First-principles data

## wurtzite GaN in P63mc, Sc on Ga's site next to a vacancy of Ga, charge 0, spin 3/2, about Cs symmetry, nucleus: Sc with 4 N at 1.99 to 2.11 Å, part of the defect, 4.63 Å from the atom with the most spin
HSE06 results
remark: transition-metal guests' couplings missed their lab check
Fermi contact hyperfine coupling of ⁴⁵Sc: -0.21 MHz
anisotropic hyperfine constant b of ⁴⁵Sc (A∥ = a + 2b): 0.78 MHz

## 4H-silicon carbide in P63mc, hexagonal, Be-Sc pair (Be_Si–Sc_Si), 4H polytype, charge 0, spin 1/2, on the quasi-cubic site of Si and the quasi-cubic site of Si, about C1 symmetry, nucleus: Sc with 5 C at 2.12 to 2.91 Å, part of the defect, 3.79 Å from the atom with the most spin
HSE06 results
remark: transition-metal guests' couplings missed their lab check
Fermi contact hyperfine coupling of ⁴⁵Sc: 17.8 MHz
anisotropic hyperfine constant b of ⁴⁵Sc (A∥ = a + 2b): 10.7 MHz

## ferroelectric orthorhombic hafnium oxide, Sc-Ta pair (Sc_Hf–Ta_Hf), charge +1, spin 1/2, about C1 symmetry, nucleus: Sc with 7 O at 2.10 to 2.30 Å, part of the defect, 2.15 Å from the atom with the most spin
DD-PBE0 on HSE06 geometries results
remark: transition-metal guests' couplings missed their lab check; the electron may be partly the host's own
Fermi contact hyperfine coupling of ⁴⁵Sc: -14.5 MHz
anisotropic hyperfine constant b of ⁴⁵Sc (A∥ = a + 2b): -0.36 MHz

## HZO in Pc, monoclinic, Sc-Y pair (Sc_Hf–Y_Zr), polar orthorhombic phase, Hf and Zr in alternate (001) planes, charge -1, spin 1/2, about C1 symmetry, nucleus: Sc with 7 O at 2.11 to 2.33 Å, part of the defect, 2.12 Å from the atom with the most spin
PBEsol on HSE06 geometries results
remark: transition-metal guests' couplings missed their lab check; this charge is never the stable one
Fermi contact hyperfine coupling of ⁴⁵Sc: -10.7 MHz
anisotropic hyperfine constant b of ⁴⁵Sc (A∥ = a + 2b): 0.15 MHz